Simulation summary

Crystal & Symmetry & Theory & ΔH$_f$ [eV per atom] & experimental value \\
\hline
Al$_4$PAs$_2$Sb & #121 & HSE06 hybrid DFT & -0.55 & - \\
AgSbSn2 & P4/mmm & GGA-PBEsol & 0.07 & - \\
LaN & #194 & SevenNet-0 (machine-learned potential) & -1.39 & LaN (NaCl type, Fm-3m): formation enthalpy = -72 kcal/mol \\
NbNi$_2$ & #139 & r2SCAN meta-GGA & -0.24 & - \\
Cu2Hg2In2TeS5 & P1 & r2SCAN meta-GGA & -0.46 & - \\
NaAlSn$_2$O$_6$ & #146 & HSE06 hybrid DFT & -2.01 & - \\
CdSnZn2Te4 & I-4 & r2SCAN+rVV10+SOC & -0.32 & - \\
Pd$_2$CuAl$_3$ & #164 & r2SCAN meta-GGA & -0.69 & - \\
chalcopyrite MgSnAs$_2$ & - & PET-OMAD-S (machine-learned potential) & -0.27 & - \\
TlVTe$_3$ & #20 & TM & -0.27 & - \\
Ga2Al2N3As & Cmm2 & DFT-LDA & -0.68 & - \\
BaSrGa$_4$ & #216 & AM05 & -0.40 & - \\